MACE-MPA-0 (machine-learned potential) predicts that ThCr2Si2-type LaCo2P2 has a softest optical mode frequency at q = 0 (negative if unstable) of 94.77 cm⁻¹.

GGA-PBEsol predicts that Nb2Pt (I4/mcm) (+1.6% equibiaxial strain in (001), other strain components zero) has a softest optical mode frequency at q = 0 (negative if unstable) of 86.20 cm⁻¹.